We ran DD-r2SCAN on B on Ga's site next to B on Ga's site in wurtzite GaN (P63mc) (in its lowest form at each charge) (remark: the pair may not be bound; not checked against measurements) and found that its lowest principal value of the elastic dipole (positive if it expands the crystal) (charge 0) is -34.0 eV, its middle principal value of the elastic dipole (positive if it expands the crystal) (charge 0) is -33.3 eV and its highest principal value of the elastic dipole (positive if it expands the crystal) (charge 0) is -32.0 eV. We ran HSE on P_i in 3C-SiC (minimum-energy geometry along the jump path) (remark: a rival form or path lies close; not checked against measurements) and found that its lowest principal value of the elastic dipole (positive if it expands the crystal) (charge +1, Fermi level at the valence band top) is 28.8 eV, its middle principal value of the elastic dipole (positive if it expands the crystal) (charge +1, Fermi level at the valence band top) is 31.3 eV and its highest principal value of the elastic dipole (positive if it expands the crystal) (charge +1, Fermi level at the valence band top) is 46.5 eV. When C_Si–Cl_i in diamond cubic Si (global-minimum configuration found for each charge state) is calculated with DD-r2SCAN, the lowest principal value of the elastic dipole (positive if it expands the crystal) (charge +1, Fermi level at the valence band top) is -10.4 eV, the middle principal value of the elastic dipole (positive if it expands the crystal) (charge +1, Fermi level at the valence band top) is -9.2 eV and the highest principal value of the elastic dipole (positive if it expands the crystal) (charge +1, Fermi level at the valence band top) is 12.9 eV. When interstitial W in θ-Al2O3 (C2/m) (in the lowest form on its migration path) is calculated with r²SCAN (remark: a rival form or path lies close; the supercell may bias an open shell's anisotropy; not checked against measurements), the lowest principal value of the elastic dipole (positive if it expands the crystal) (charge +2, Fermi level at the valence band top) is 19.9 eV, the middle principal value of the elastic dipole (positive if it expands the crystal) (charge +2, Fermi level at the valence band top) is 29.0 eV and the highest principal value of the elastic dipole (positive if it expands the crystal) (charge +2, Fermi level at the valence band top) is 34.2 eV. We ran GGA-PBEsol on Br_i in InGaZnO4 (P2/m) (cation-ordered structure, lowest-energy configuration along the migration path) (remark: a rival form or path lies close; not checked against measurements) and found that its lowest principal value of the elastic dipole (positive if it expands the crystal) (charge +1, Fermi level at the valence band top) is 19.4 eV, its middle principal value of the elastic dipole (positive if it expands the crystal) (charge +1, Fermi level at the valence band top) is 26.5 eV and its highest principal value of the elastic dipole (positive if it expands the crystal) (charge +1, Fermi level at the valence band top) is 35.5 eV. When Fe_Ga in beta-Ga2O3 (global-minimum configuration found for each charge state) is calculated with HSE (remark: the supercell may bias an open shell's anisotropy; not checked against measurements), the lowest principal value of the elastic dipole (positive if it expands the crystal) (charge -1, Fermi level at the valence band top) is 5.3 eV, the middle principal value of the elastic dipole (positive if it expands the crystal) (charge -1, Fermi level at the valence band top) is 5.3 eV and the highest principal value of the elastic dipole (positive if it expands the crystal) (charge -1, Fermi level at the valence band top) is 7.4 eV. When Be_i in m-ZrO2 (minimum-energy geometry along the jump path) is calculated with HSE (remark: not checked against measurements), the lowest principal value of the elastic dipole (positive if it expands the crystal) (charge +2, Fermi level at the valence band top) is -3.2 eV, the middle principal value of the elastic dipole (positive if it expands the crystal) (charge +2, Fermi level at the valence band top) is 5.4 eV and the highest principal value of the elastic dipole (positive if it expands the crystal) (charge +2, Fermi level at the valence band top) is 13.2 eV. When C on O's site next to interstitial Li in monoclinic HfO2 (P21/c) (in its lowest form at each charge) is calculated with HSE (remark: not checked against measurements), the lowest principal value of the elastic dipole (positive if it expands the crystal) (charge -1, Fermi level at the valence band top) is 5.3 eV, the middle principal value of the elastic dipole (positive if it expands the crystal) (charge -1, Fermi level at the valence band top) is 6.5 eV and the highest principal value of the elastic dipole (positive if it expands the crystal) (charge -1, Fermi level at the valence band top) is 18.8 eV. When interstitial Zn in wurtzite AlN (P63mc) (in the lowest form on its migration path) is calculated with HSE (remark: a rival form or path lies close; not checked against measurements), the lowest principal value of the elastic dipole (positive if it expands the crystal) (charge +2, Fermi level at the valence band top) is 7.5 eV, the middle principal value of the elastic dipole (positive if it expands the crystal) (charge +2, Fermi level at the valence band top) is 9.9 eV and the highest principal value of the elastic dipole (positive if it expands the crystal) (charge +2, Fermi level at the valence band top) is 26.8 eV. We ran DD-r2SCAN on Sb on Hf's site in HfZrO4 (Pc) (an ordered alloy, in its lowest form at each charge) (remark: not checked against measurements) and found that its lowest principal value of the elastic dipole (positive if it expands the crystal) (charge +1, Fermi level at the valence band top) is -5.0 eV, its middle principal value of the elastic dipole (positive if it expands the crystal) (charge +1, Fermi level at the valence band top) is 0.4 eV and its highest principal value of the elastic dipole (positive if it expands the crystal) (charge +1, Fermi level at the valence band top) is 7.7 eV. We ran r²SCAN on interstitial Cr in C (Fd-3m) (in the lowest form on its migration path) (remark: a rival form or path lies close; this method missed its lab check) and found that its lowest principal value of the elastic dipole (positive if it expands the crystal) (charge 0) is 23.2 eV, its middle principal value of the elastic dipole (positive if it expands the crystal) (charge 0) is 43.2 eV and its highest principal value of the elastic dipole (positive if it expands the crystal) (charge 0) is 80.2 eV. We ran DD-r2SCAN on N_O in rhombohedral LaAlO3 (R-3c) (global-minimum configuration found for each charge state) (remark: rough, as the host's stress is far from linear; the supercell may bias an open shell's anisotropy; not checked against measurements) and found that its lowest principal value of the elastic dipole (positive if it expands the crystal) (charge 0) is -0.2 eV, its middle principal value of the elastic dipole (positive if it expands the crystal) (charge 0) is 4.2 eV and its highest principal value of the elastic dipole (positive if it expands the crystal) (charge 0) is 6.1 eV.